First-principles data

Task: estimate the r²SCAN result for Ni$_{8}$H$_{7}$(100) surface in Fm-3m.
Answer: adsorption energy of whole H2 in r2SCAN -0.47 eV